Compound	Case	Method	Longest intra-adsorbate F-P bond length [Å]
PF3 adsorbed on Si-terminated MnP-type RhSi(011) (axes b < a < c) precovered with 15.2 Si per nm²	1.58 nm² cell	rev-vdW-DF2	1.60